According to r²SCAN molecular dynamics, the recoil ejection of SiF from the surface of HF-modified Si(100) (0.8 HF nm⁻² added to the bare p(2×2) buckled-dimer surface) (SiF group with 3 Si–Si bonds to the solid and its Si at 1.49 Å below the outermost atom, launched as a whole with 8.317 eV along the outward normal, 1.18 nm² surface cell, T = 0 K, single trajectory) has a vertical displacement of SiF at 8.8 fs of 0.50 angstrom, a vertical displacement of SiF at 19.3 fs of 1.04 angstrom, a vertical displacement of SiF at 31.3 fs of 1.54 angstrom, a vertical displacement of SiF at 44.8 fs of 2.01 angstrom, a vertical displacement of SiF at 61.3 fs of 2.52 angstrom and a vertical displacement of SiF at 80.8 fs of 3.03 angstrom.